DFT results

Si0.65C0.08N0.18O0.09 glass (mass density 2.671 g cm⁻³) was studied in r2SCAN+rVV10 (remark: a learned potential made the glass), where its harmonic heat capacity (100 K) equals 0.235 J/(g K), its harmonic heat capacity (150 K) equals 0.400 J/(g K), its harmonic heat capacity (200 K) equals 0.536 J/(g K), its harmonic heat capacity (250 K) equals 0.642 J/(g K), its harmonic heat capacity (300 K) equals 0.725 J/(g K) and its harmonic heat capacity (400 K) equals 0.839 J/(g K). HfScAlOxNy glass (Hf:Sc:Al = 60:30:10, O:N = 69:31) was studied in r2SCAN with HSE06's shift (remark: a learned potential made the glass), where its computed Tauc gap equals 3.802 eV and its refractive index at 633 nm equals 2.277. Ge0.26Te0.36Se0.38 glass was studied in r2SCAN with HSE06's shift (remark: a learned potential made the glass; this method failed a lab check: Tauc gap, between like materials), where its computed Tauc gap equals 0.984 eV. Mo on In's site in amorphous In2O3 (mean over sites) was studied in DFT-HSE06 (remark: this method failed its lab check; a learned potential made the glass; often metastable), where its transition level above valence band (+2/+1) equals 2.66 eV and its transition level below conduction band (+2/+1) equals -0.55 eV.